Calculated properties

At the r²SCAN with semicore states level, an O atom (bonded to 2 Ga and 1 Zn at 1.81 to 1.94 Å) in amorphous phase of InGaZnO4 (3 K/ps quench) (pristine, quenched model 2) (remark: such values missed their lab check; a learned potential made the glass) shows a ¹⁷O NMR quadrupolar coupling parameter C_Q of 5.69 MHz. At the LAK on r²SCAN geometries level, an O atom (bonded to 1 In and 2 Ga at 1.85 to 2.28 Å) in amorphous oxide with a metal composition of In:Ga:Zn = 2:2:1 (pristine, quenched model 7) (remark: such values missed their lab check; a learned potential made the glass) shows a ¹⁷O NMR quadrupolar coupling parameter C_Q of 5.61 MHz. At the DFT (r2SCAN) level, an O atom (bonded to 3 In; to 3 In and 1 Zn without the defect; 3.93 Å from the defect) at an O vacancy holding one H (charge +1; as H on metal; the missing O was bonded to 4 In; nearest metals In at 1.9 Å, In at 2.2 Å, In at 2.5 Å, Zn at 2.9 Å and In at 2.9 Å) in a-InZnO (In:Zn = 1:2) (remark: such values missed their lab check; a learned potential made the glass) shows a ¹⁷O NMR quadrupolar coupling parameter C_Q of 2.89 MHz and an EFG asymmetry parameter η of 0.34. At the HSE06 on r²SCAN geometries level, an O atom (bonded to 1 In and 2 Ga; 3.77 Å from the defect) at an O vacancy (charge 0; the missing O was bonded to 3 Ga; nearest metals Ga at 1.4 Å, Ga at 1.7 Å, Ga at 2.1 Å, Ga at 3.5 Å and Ga at 3.5 Å) in amorphous In-Ga-Zn oxide (In:Ga:Zn = 1:3:2) (remark: such values missed their lab check; a learned potential made the glass) shows a ¹⁷O NMR quadrupolar coupling parameter C_Q of 2.95 MHz. At the LAK on r²SCAN geometries level, an O atom (bonded to 1 Ga and 3 Zn; 3.69 Å from the defect) at interstitial H (charge +1; as a hydroxyl; nearest metals Zn at 2.5 Å, Zn at 2.5 Å, Zn at 2.7 Å, Zn at 2.9 Å and Zn at 3.2 Å) in a-GaZnO (Ga:Zn = 1:2) (remark: such values missed their lab check; a learned potential made the glass; includes a lasting rearrangement of the glass) shows a ¹⁷O NMR quadrupolar coupling parameter C_Q of -1.62 MHz. At the HSE06 on r²SCAN geometries level, an O atom (bonded to 2 In and 2 Zn at 1.94 to 2.42 Å) in amorphous oxide with a metal composition of In:Ga:Zn = 5:1:6 (pristine, quenched model 3) (remark: such values missed their lab check; a learned potential made the glass) shows a ¹⁷O NMR quadrupolar coupling parameter C_Q of -3.02 MHz. According to DFT (r2SCAN), an O atom (bonded to 3 Ga; 3.12 Å from the defect) at an O vacancy holding one H (charge -1; as H on metal; the missing O was bonded to 4 Ga; nearest metals Ga at 1.9 Å, Ga at 2.1 Å, Ga at 2.2 Å, Ga at 2.3 Å and Ga at 3.2 Å) in amorphous-phase Ga2O3 (remark: such values missed their lab check; a learned potential made the glass; metals trap two of the electrons, and in HSE06 such forms are almost never as stable as charge +1) has a ¹⁷O NMR quadrupolar coupling parameter C_Q of 5.43 MHz and an EFG asymmetry parameter η of 0.52.